Relaxed structures from a DFT study of interstitial C near the interface of nitrided SiO2 on 4H-SiC(11-20)

They can include metastable forms and reference structures, such as a clean host or a free molecule. Learned potentials proposed many of the starting structures, and made any amorphous part.

A periodic cell (C69H4N12O60Si107), relaxed in r2SCAN:
252
Lattice="10.6618 0 0 0 10.0772 0 0.2082 1.0451 27.3764" pbc="T T T"
C 2.722 2.123 0.539
Si 2.634 0.161 0.58
Si 0.944 2.873 0.619
Si 8.015 0.393 0.718
Si 9.947 5.38 0.672
Si 6.198 7.809 0.708
C 6.303 9.681 0.693
Si 6.266 2.846 0.767
N 0.872 4.636 0.838
Si 4.587 5.278 0.76
Si 0.932 7.835 0.763
N 1.004 9.598 0.84
N 7.85 2.144 0.898
N 6.211 4.599 0.882
N 4.625 7.029 0.899
N 10.007 7.13 0.895
C 0.034 2.12 2.116
C 8.93 4.661 2.113
C 3.62 9.645 2.11
C 8.959 9.694 2.149
Si 0.071 0.231 2.159
Si 5.375 0.255 2.189
C 5.344 2.139 2.231
Si 3.578 2.738 2.175
Si 8.908 2.771 2.163
C 3.58 4.636 2.199
Si 1.816 5.264 2.189
Si 7.161 5.278 2.184
C 1.872 7.145 2.212
C 7.202 7.164 2.153
Si 3.644 7.741 2.197
Si 8.977 7.793 2.176
Si 2.706 0.218 3.673
Si 8.072 0.242 3.729
C 2.672 2.093 3.674
C 8.064 2.147 3.743
Si 0.911 2.748 3.701
Si 6.27 2.761 3.75
C 0.928 4.641 3.732
C 6.281 4.658 3.743
Si 9.818 5.278 3.715
C 9.826 7.177 3.746
Si 0.954 7.782 3.748
Si 6.298 7.788 3.739
C 0.935 9.673 3.728
C 6.288 9.679 3.719
Si 4.488 5.253 3.752
C 4.514 7.161 3.769
Si 3.572 2.672 5.22
C 3.561 4.536 5.215
Si 3.59 7.868 5.232
C 3.599 9.733 5.228
Si 0.068 0.234 5.274
Si 5.4 0.243 5.253
C 0.057 2.131 5.262
C 5.379 2.117 5.267
Si 8.95 2.766 5.278
C 8.942 4.656 5.261
Si 1.822 5.254 5.276
Si 7.159 5.264 5.281
C 1.851 7.159 5.286
C 7.161 7.178 5.304
Si 8.955 7.794 5.289
C 8.955 9.681 5.269
Si 8.108 0.265 6.817
C 2.707 2.118 6.807
C 8.1 2.127 6.823
Si 6.316 2.676 6.81
Si 0.938 2.759 6.812
C 6.34 4.515 6.782
C 0.933 4.649 6.816
Si 4.47 4.795 6.793
Si 9.821 5.284 6.818
C 9.848 7.178 6.825
C 4.514 7.603 6.839
Si 0.965 7.792 6.826
C 0.948 9.681 6.825
C 6.326 9.777 6.807
Si 2.711 10.323 6.809
Si 6.374 7.928 6.857
C 4.8 6.369 7.346
Si 7.105 5.31 8.325
C 5.383 2.136 8.357
C 10.722 2.146 8.363
Si 3.571 2.675 8.401
Si 8.944 2.782 8.37
C 3.533 4.511 8.404
C 8.919 4.668 8.353
Si 1.824 5.263 8.358
C 1.876 7.179 8.359
C 7.209 7.213 8.36
Si 8.978 7.815 8.37
C 8.964 9.7 8.365
C 3.586 9.779 8.398
Si 0.07 10.329 8.378
Si 5.397 10.342 8.363
Si 3.609 7.926 8.469
Si 4.494 5.311 9.834
C 8.042 2.153 9.907
Si 0.924 2.771 9.916
Si 6.263 2.786 9.887
C 0.925 4.66 9.9
C 6.262 4.675 9.881
Si 9.81 5.287 9.895
C 4.504 7.218 9.946
C 9.853 7.181 9.9
Si 0.965 7.799 9.903
Si 6.293 7.818 9.895
C 0.944 9.688 9.933
C 6.282 9.703 9.886
Si 8.061 10.336 9.901
C 2.688 2.129 9.959
Si 2.702 10.343 9.958
C 10.696 2.143 11.448
C 5.38 2.168 11.422
C 3.623 4.684 11.42
C 8.915 4.656 11.444
Si 1.836 5.282 11.429
Si 7.141 5.302 11.428
C 1.853 7.19 11.429
C 7.18 7.197 11.423
Si 8.967 7.813 11.431
C 8.938 9.706 11.446
Si 5.397 10.343 11.42
Si 3.591 2.794 11.467
Si 8.914 2.763 11.464
Si 3.631 7.822 11.487
C 3.61 9.715 11.482
Si 10.713 10.322 11.485
C 8.015 2.141 13.043
Si 0.887 2.739 13.017
Si 6.248 2.789 12.98
C 0.928 4.642 12.977
C 6.262 4.678 13.012
Si 4.477 5.306 12.99
Si 9.84 5.298 12.957
C 4.555 7.188 13.037
C 9.887 7.186 12.964
Si 0.994 7.804 12.983
Si 6.319 7.813 12.982
C 6.291 9.709 12.958
Si 8.067 10.314 13.015
Si 2.704 10.359 13.025
C 2.663 2.165 13.051
C 0.949 9.693 13.086
N 2.012 7.122 14.249
N 10.57 2.02 14.332
N 5.223 2.159 14.259
N 3.491 4.643 14.313
N 7.322 7.154 14.282
Si 1.88 5.385 14.412
Si 8.935 7.831 14.443
N 9.007 9.594 14.354
Si 5.346 10.473 14.378
Si 8.986 2.781 14.54
Si 3.642 2.893 14.475
C 8.994 4.683 14.545
Si 7.237 5.394 14.463
Si 3.588 7.836 14.496
C 3.649 9.703 14.499
Si 10.595 10.344 14.569
H 3.146 10.059 15.409
O 6.348 10.13 15.589
O 0.915 5.164 15.73
H 8.404 2.287 15.807
O 6.456 4.941 15.806
O 9.642 7.123 15.754
Si 9.976 5.511 15.916
O 4.178 7.33 15.922
O 3.148 2.536 16.005
O 0.441 9.903 16.083
O 4.155 4.694 17.137
Si 5.739 5.058 17.231
Si 6.397 10.023 17.169
Si 3.336 3.332 17.422
O 9.535 5.059 17.409
Si 4.641 7.602 17.442
O 5.141 9.126 17.636
O 7.778 9.34 17.588
Si 0.531 9.977 17.715
O 6.416 1.417 17.786
O 5.845 6.572 17.774
O 0.385 1.45 18.12
O 1.899 3.585 18.087
O 6.411 4.005 18.25
O 1.956 9.441 18.266
O 4.223 2.513 18.516
O 3.429 7.34 18.477
O 10.083 9.147 18.574
Si 5.832 2.573 18.72
Si 0.941 2.663 19.011
Si 9.871 5.025 18.988
Si 8.528 9.283 19.011
O 0.431 6.05 19.313
Si 2.742 8.516 19.344
O 10.32 3.541 19.448
O 7.888 8.024 19.795
O 8.615 5.491 19.91
O 8.266 10.59 19.944
O 3.938 9.328 20.064
O 6.309 2.337 20.23
O 1.812 2.143 20.266
O 1.781 7.917 20.504
Si 0.658 6.791 20.739
Si 8.43 6.865 20.769
Si 7.208 1.206 20.963
O 9.898 7.404 21.233
Si 4.561 9.784 21.477
O 6.146 10.149 21.457
Si 2.346 1.827 21.741
O 3.746 1.044 21.851
O 1.038 5.71 21.893
O 7.461 6.628 22.031
O 8.06 1.956 22.123
O 1.173 0.961 22.461
O 4.304 8.583 22.53
O 2.63 3.168 22.61
O 9.689 4.108 22.642
O 7.008 4.216 22.932
Si 8.331 3.274 23.035
Si 0.185 5.152 23.157
Si 6.839 5.792 23.286
O 5.301 6.3 23.547
Si 4.938 7.877 23.833
O 10.177 6.363 23.964
O 6.389 8.529 24.056
Si 1.019 10.835 24.057
Si 2.313 3.387 24.181
O 1.208 4.546 24.244
O 10.131 10.715 24.426
O 1.902 9.576 24.513
O 8.585 2.787 24.568
O 7.687 5.982 24.663
O 1.647 2.052 24.806
O 8.887 8.258 25.04
O 7.558 10.521 25.013
O 3.608 3.734 25.066
Si 9.095 6.657 25.106
O 4.002 8.21 25.125
Si 8.894 1.33 25.187
Si 7.431 8.931 25.194
Si 2.845 9.161 25.757
Si 4.045 3.985 26.598
O 9.534 6.12 26.57
O 6.913 8.39 26.621
O 3.391 10.481 26.596
O 9.174 1.309 26.773
O 5.597 3.466 26.814
H 0.406 3.609 26.762
O 4.115 5.614 26.825
O 1.885 8.359 26.786
H 5.972 11.071 27.178

A periodic cell (C69H4N12O60Si107, charge +1, net moment 1 μB), relaxed in r2SCAN:
252
Lattice="10.6618 0 0 0 10.0772 0 0.2082 1.0451 27.3764" pbc="T T T"
C 2.739 2.164 0.535
Si 2.648 0.206 0.554
Si 0.965 2.913 0.61
Si 8.034 0.43 0.7
Si 4.61 5.315 0.747
Si 9.969 5.414 0.656
Si 6.227 7.845 0.665
Si 0.951 7.874 0.738
C 6.322 9.718 0.673
Si 6.286 2.882 0.756
N 0.894 4.674 0.841
N 1.021 9.638 0.827
N 7.87 2.179 0.894
N 6.231 4.634 0.88
N 4.648 7.07 0.851
N 10.03 7.166 0.872
Si 0.087 0.272 2.141
C 0.057 2.161 2.115
C 8.955 4.698 2.111
C 7.231 7.2 2.114
Si 3.663 7.787 2.124
Si 9.005 7.829 2.147
C 3.633 9.697 2.09
C 8.978 9.729 2.137
Si 5.393 0.295 2.165
C 5.363 2.177 2.225
Si 3.6 2.784 2.167
Si 8.928 2.807 2.155
C 3.604 4.678 2.204
Si 1.839 5.304 2.184
Si 7.186 5.313 2.172
C 1.899 7.186 2.192
Si 2.714 0.296 3.644
Si 8.093 0.276 3.712
C 2.7 2.173 3.69
C 8.081 2.178 3.736
Si 0.928 2.792 3.702
Si 6.288 2.796 3.74
C 0.958 4.682 3.744
C 6.301 4.693 3.743
Si 9.844 5.309 3.71
C 4.548 7.201 3.681
C 9.879 7.209 3.712
Si 0.983 7.827 3.718
Si 6.34 7.827 3.678
C 0.955 9.72 3.714
C 6.305 9.716 3.703
Si 4.51 5.294 3.752
Si 3.571 7.972 5.05
Si 5.417 0.283 5.234
C 7.281 7.187 5.19
Si 9.029 7.821 5.243
C 3.603 9.804 5.196
Si 0.083 0.264 5.264
C 0.071 2.155 5.262
C 5.398 2.161 5.269
Si 3.604 2.746 5.257
Si 8.96 2.784 5.274
C 3.621 4.643 5.3
C 8.957 4.669 5.264
Si 1.85 5.297 5.289
Si 7.184 5.29 5.273
C 1.879 7.21 5.282
C 8.972 9.711 5.26
C 4.787 7.575 6.345
Si 6.54 7.912 6.709
Si 8.107 0.285 6.81
C 2.721 2.125 6.819
C 8.077 2.16 6.82
Si 6.291 2.739 6.818
Si 0.946 2.764 6.816
C 6.29 4.631 6.821
C 0.949 4.658 6.824
Si 9.835 5.288 6.817
C 9.85 7.185 6.813
Si 0.96 7.809 6.831
C 0.95 9.692 6.823
C 6.324 9.757 6.79
Si 2.716 10.318 6.8
Si 4.475 5.028 6.925
C 4.289 6.804 7.278
C 7.16 7.187 8.316
C 5.376 2.113 8.351
C 10.717 2.136 8.361
Si 3.578 2.681 8.407
Si 8.941 2.767 8.376
C 3.553 4.532 8.445
C 8.934 4.656 8.36
Si 1.799 5.244 8.394
Si 7.154 5.282 8.358
C 1.745 7.152 8.415
Si 8.957 7.8 8.363
C 3.601 9.651 8.354
C 8.949 9.69 8.359
Si 5.396 10.298 8.352
Si 10.724 10.318 8.379
Si 3.457 7.791 8.582
C 2.688 2.087 9.946
C 8.035 2.13 9.909
Si 0.915 2.734 9.927
Si 6.256 2.749 9.896
C 0.912 4.623 9.925
C 6.259 4.646 9.896
Si 4.475 5.239 9.939
Si 9.799 5.263 9.922
C 9.792 7.159 9.914
Si 0.889 7.783 9.949
Si 6.264 7.793 9.886
C 0.925 9.668 9.938
C 6.268 9.674 9.883
Si 2.701 10.289 9.942
Si 8.05 10.312 9.907
C 4.482 7.15 9.985
C 5.368 2.134 11.427
C 1.82 7.158 11.447
C 7.144 7.169 11.419
Si 5.384 10.308 11.427
C 10.684 2.115 11.458
Si 3.574 2.739 11.486
Si 8.901 2.734 11.479
C 3.595 4.632 11.468
C 8.9 4.628 11.46
Si 1.809 5.248 11.46
Si 7.128 5.273 11.452
Si 3.602 7.78 11.525
Si 8.928 7.789 11.451
C 3.596 9.673 11.479
C 8.919 9.681 11.452
Si 10.697 10.297 11.499
Si 0.87 2.707 13.034
Si 6.233 2.757 12.994
C 0.908 4.61 12.999
C 6.244 4.646 13.025
Si 4.458 5.27 13.032
Si 9.82 5.269 12.98
C 9.86 7.158 12.973
Si 0.967 7.774 13.008
Si 6.292 7.783 12.994
C 6.272 9.677 12.962
Si 2.684 10.322 13.034
Si 8.049 10.287 13.028
C 2.646 2.128 13.062
C 7.999 2.113 13.051
C 4.529 7.153 13.061
C 0.929 9.662 13.094
N 10.551 1.991 14.339
N 5.205 2.126 14.263
N 3.467 4.608 14.338
N 1.989 7.092 14.268
N 7.301 7.124 14.282
Si 1.858 5.355 14.441
N 8.989 9.566 14.359
Si 5.33 10.441 14.391
Si 3.625 2.856 14.497
Si 7.219 5.364 14.48
Si 3.563 7.808 14.525
Si 8.911 7.805 14.458
C 3.63 9.673 14.507
Si 8.968 2.752 14.556
C 8.974 4.654 14.56
Si 10.577 10.316 14.585
H 3.126 10.037 15.413
O 6.339 10.097 15.59
O 0.89 5.136 15.749
H 8.382 2.252 15.818
O 6.431 4.912 15.811
O 9.619 7.095 15.762
Si 9.952 5.484 15.94
O 4.16 7.305 15.942
O 3.138 2.498 16.021
O 0.429 9.878 16.088
O 4.143 4.669 17.142
Si 5.726 5.033 17.246
Si 6.395 10.003 17.177
Si 3.327 3.307 17.438
O 9.506 5.032 17.424
Si 4.637 7.581 17.462
O 5.141 9.104 17.64
O 7.782 9.331 17.588
Si 0.529 9.958 17.726
O 6.403 1.403 17.776
O 5.842 6.549 17.778
O 0.38 1.432 18.123
O 1.886 3.57 18.085
O 6.404 3.984 18.257
O 1.96 9.423 18.254
O 4.215 2.492 18.53
O 3.429 7.322 18.497
O 10.083 9.125 18.579
Si 5.825 2.551 18.728
Si 0.934 2.648 19.016
Si 9.857 5.006 19.004
Si 8.528 9.267 19.016
O 0.416 6.038 19.309
Si 2.739 8.509 19.35
O 10.313 3.523 19.457
O 7.881 8.007 19.791
O 8.603 5.473 19.924
O 8.271 10.576 19.947
O 3.931 9.329 20.064
O 6.31 2.316 20.233
O 1.821 2.135 20.261
O 1.768 7.917 20.501
Si 0.651 6.784 20.734
Si 8.424 6.855 20.774
Si 7.213 1.191 20.968
O 9.892 7.392 21.234
Si 4.564 9.778 21.476
O 6.151 10.133 21.457
Si 2.363 1.832 21.735
O 3.758 1.042 21.855
O 1.046 5.704 21.882
O 7.457 6.628 22.038
O 8.063 1.951 22.125
O 1.183 0.978 22.459
O 4.305 8.575 22.527
O 2.654 3.176 22.6
O 9.693 4.109 22.622
O 7.011 4.214 22.94
Si 8.338 3.276 23.024
Si 0.192 5.146 23.143
Si 6.844 5.79 23.294
O 5.31 6.303 23.568
Si 4.957 7.884 23.827
O 10.19 6.355 23.957
O 6.41 8.542 24.03
Si 1.045 10.848 24.052
Si 2.332 3.397 24.168
O 1.211 4.54 24.234
O 10.162 10.722 24.437
O 1.933 9.589 24.5
O 8.611 2.802 24.56
O 7.697 5.986 24.67
O 1.683 2.059 24.807
O 8.912 8.265 25.012
O 7.585 10.536 24.999
O 3.621 3.765 25.06
Si 9.11 6.663 25.091
O 4.04 8.236 25.131
Si 8.92 1.346 25.174
Si 7.46 8.945 25.156
Si 2.878 9.188 25.741
Si 4.062 4.02 26.584
O 9.551 6.143 26.566
O 6.946 8.414 26.593
O 3.413 10.515 26.588
O 9.194 1.339 26.766
O 5.614 3.501 26.81
H 0.421 3.648 26.759
O 4.128 5.646 26.826
O 1.917 8.391 26.779
H 5.996 11.112 27.156

A periodic cell (C69H4N12O60Si107, charge +1, net moment 1 μB), relaxed in r2SCAN:
252
Lattice="10.6618 0 0 0 10.0772 0 0.2082 1.0451 27.3764" pbc="T T T"
C 2.74 2.163 0.535
Si 2.648 0.205 0.554
Si 0.965 2.912 0.61
Si 8.034 0.428 0.7
Si 4.611 5.313 0.748
Si 9.969 5.413 0.656
Si 6.228 7.844 0.665
Si 0.952 7.873 0.739
C 6.322 9.717 0.673
Si 6.286 2.881 0.756
N 0.895 4.672 0.841
N 1.021 9.636 0.827
N 7.87 2.178 0.894
N 6.232 4.632 0.88
N 4.649 7.068 0.851
N 10.031 7.164 0.872
Si 0.088 0.271 2.141
C 0.057 2.159 2.115
C 8.955 4.696 2.111
C 7.231 7.198 2.114
Si 3.663 7.785 2.124
Si 9.006 7.828 2.147
C 3.633 9.695 2.09
C 8.979 9.727 2.137
Si 5.393 0.293 2.165
C 5.364 2.176 2.225
Si 3.6 2.783 2.167
Si 8.929 2.805 2.155
C 3.604 4.676 2.204
Si 1.839 5.302 2.184
Si 7.187 5.312 2.173
C 1.9 7.185 2.192
Si 2.714 0.295 3.644
Si 8.093 0.274 3.712
C 2.701 2.171 3.69
C 8.081 2.176 3.736
Si 0.929 2.79 3.702
Si 6.289 2.794 3.74
C 0.958 4.681 3.744
C 6.301 4.691 3.743
Si 9.844 5.307 3.71
C 4.548 7.199 3.681
C 9.879 7.208 3.712
Si 0.984 7.825 3.718
Si 6.341 7.825 3.678
C 0.955 9.719 3.714
C 6.306 9.714 3.703
Si 4.51 5.292 3.752
Si 3.572 7.971 5.051
Si 5.417 0.282 5.234
C 7.282 7.185 5.189
Si 9.029 7.82 5.242
C 3.603 9.803 5.196
Si 0.083 0.262 5.264
C 0.071 2.154 5.262
C 5.398 2.16 5.269
Si 3.604 2.745 5.257
Si 8.96 2.782 5.274
C 3.621 4.641 5.301
C 8.957 4.667 5.264
Si 1.85 5.295 5.29
Si 7.185 5.288 5.273
C 1.879 7.209 5.282
C 8.973 9.71 5.26
C 4.789 7.573 6.345
Si 6.541 7.91 6.709
Si 8.107 0.283 6.81
C 2.721 2.123 6.819
C 8.077 2.158 6.82
Si 6.291 2.737 6.818
Si 0.946 2.762 6.816
C 6.291 4.629 6.821
C 0.949 4.657 6.824
Si 9.835 5.287 6.817
C 9.85 7.183 6.813
Si 0.96 7.808 6.831
C 0.95 9.691 6.823
C 6.324 9.755 6.79
Si 2.716 10.316 6.8
Si 4.476 5.026 6.926
C 4.288 6.802 7.277
C 7.16 7.185 8.316
C 5.376 2.111 8.351
C 10.717 2.134 8.361
Si 3.578 2.679 8.407
Si 8.941 2.765 8.376
C 3.553 4.529 8.445
C 8.934 4.654 8.36
Si 1.799 5.242 8.394
Si 7.155 5.28 8.358
C 1.744 7.15 8.415
Si 8.957 7.798 8.363
C 3.602 9.649 8.354
C 8.949 9.688 8.359
Si 5.396 10.296 8.352
Si 10.724 10.317 8.379
Si 3.456 7.789 8.582
C 2.689 2.085 9.946
C 8.036 2.128 9.909
Si 0.915 2.733 9.927
Si 6.256 2.747 9.896
C 0.912 4.621 9.925
C 6.259 4.645 9.897
Si 4.475 5.237 9.939
Si 9.799 5.261 9.922
C 9.792 7.157 9.914
Si 0.889 7.781 9.949
Si 6.264 7.791 9.885
C 0.925 9.666 9.938
C 6.268 9.672 9.883
Si 2.701 10.287 9.942
Si 8.05 10.31 9.907
C 4.482 7.149 9.984
C 5.368 2.132 11.427
C 1.82 7.157 11.447
C 7.144 7.167 11.419
Si 5.384 10.306 11.427
C 10.684 2.113 11.458
Si 3.574 2.737 11.486
Si 8.901 2.732 11.479
C 3.595 4.63 11.468
C 8.9 4.626 11.46
Si 1.809 5.246 11.46
Si 7.129 5.271 11.452
Si 3.602 7.779 11.524
Si 8.928 7.787 11.451
C 3.596 9.671 11.479
C 8.919 9.679 11.452
Si 10.697 10.295 11.5
Si 0.87 2.705 13.034
Si 6.233 2.755 12.994
C 0.908 4.609 12.999
C 6.244 4.645 13.026
Si 4.459 5.268 13.032
Si 9.82 5.268 12.98
C 9.86 7.156 12.973
Si 0.967 7.772 13.008
Si 6.292 7.782 12.993
C 6.272 9.676 12.962
Si 2.684 10.321 13.034
Si 8.049 10.285 13.028
C 2.646 2.126 13.062
C 8 2.111 13.051
C 4.529 7.151 13.06
C 0.93 9.661 13.095
N 10.551 1.989 14.339
N 5.205 2.124 14.263
N 3.467 4.606 14.338
N 1.989 7.09 14.268
N 7.301 7.122 14.282
Si 1.858 5.353 14.441
N 8.989 9.565 14.359
Si 5.33 10.439 14.391
Si 3.625 2.854 14.498
Si 7.22 5.362 14.48
Si 3.564 7.806 14.524
Si 8.911 7.803 14.458
C 3.631 9.671 14.507
Si 8.968 2.751 14.557
C 8.974 4.652 14.56
Si 10.577 10.315 14.586
H 3.126 10.035 15.413
O 6.34 10.097 15.59
O 0.89 5.134 15.749
H 8.382 2.251 15.818
O 6.432 4.911 15.812
O 9.619 7.094 15.762
Si 9.952 5.482 15.94
O 4.162 7.301 15.94
O 3.139 2.497 16.022
O 0.429 9.876 16.089
O 4.143 4.667 17.143
Si 5.726 5.032 17.246
Si 6.394 10.001 17.177
Si 3.327 3.306 17.439
O 9.506 5.031 17.424
Si 4.636 7.578 17.46
O 5.139 9.102 17.638
O 7.781 9.329 17.59
Si 0.528 9.957 17.727
O 6.401 1.4 17.778
O 5.841 6.547 17.779
O 0.379 1.432 18.122
O 1.885 3.569 18.085
O 6.404 3.981 18.258
O 1.96 9.424 18.258
O 4.214 2.491 18.532
O 3.426 7.32 18.494
O 10.082 9.124 18.579
Si 5.824 2.549 18.729
Si 0.932 2.647 19.016
Si 9.857 5.005 19.004
Si 8.528 9.266 19.017
O 0.415 6.037 19.309
Si 2.739 8.507 19.35
O 10.312 3.521 19.457
O 7.882 8.006 19.793
O 8.603 5.472 19.924
O 8.271 10.575 19.947
O 3.935 9.321 20.064
O 6.31 2.315 20.234
O 1.819 2.135 20.261
O 1.769 7.914 20.501
Si 0.652 6.782 20.734
Si 8.424 6.854 20.774
Si 7.213 1.19 20.969
O 9.892 7.39 21.235
Si 4.565 9.775 21.475
O 6.152 10.131 21.458
Si 2.363 1.83 21.735
O 3.757 1.039 21.85
O 1.046 5.702 21.882
O 7.457 6.626 22.039
O 8.063 1.948 22.126
O 1.184 0.976 22.459
O 4.304 8.574 22.528
O 2.656 3.173 22.6
O 9.693 4.107 22.622
O 7.012 4.213 22.94
Si 8.338 3.274 23.024
Si 0.192 5.143 23.142
Si 6.844 5.788 23.294
O 5.31 6.301 23.568
Si 4.957 7.882 23.828
O 10.19 6.352 23.957
O 6.41 8.54 24.03
Si 1.046 10.846 24.052
Si 2.333 3.395 24.168
O 1.211 4.536 24.233
O 10.162 10.721 24.437
O 1.934 9.587 24.5
O 8.611 2.8 24.56
O 7.697 5.984 24.671
O 1.684 2.057 24.807
O 8.912 8.263 25.012
O 7.586 10.534 24.999
O 3.622 3.763 25.06
Si 9.11 6.661 25.091
O 4.041 8.234 25.133
Si 8.92 1.344 25.174
Si 7.46 8.943 25.156
Si 2.878 9.186 25.741
Si 4.063 4.018 26.584
O 9.551 6.141 26.566
O 6.947 8.413 26.593
O 3.413 10.512 26.588
O 9.195 1.337 26.766
O 5.614 3.5 26.81
H 0.421 3.647 26.759
O 4.129 5.644 26.826
O 1.918 8.389 26.779
H 5.996 11.11 27.156
